We ran PBEsol+SOC on C11b MoSi2 ((110) in-plane biaxial strain of -1.5%) and found that its density of states within about 0.2 eV of the Fermi energy is 0.084 states/eV per atom. When wurtzite SiGe (P6_3mc, #186) ((0001) in-plane biaxial strain of +1.2%) is calculated with MACE-MPA-0 (machine-learned potential), the average volume per atom is 22.3 Å3/atom. When Sn3Si5 (Amm2) is calculated with DFT-PBEsol (remark: without LO-TO splitting), the highest Γ-point phonon frequency is 434 1/cm. When LaCuAsCl (R3m, #160) (in the unit cell of LaCuPCl) is calculated with PBEsol0, the calculated band gap is 3.33 eV.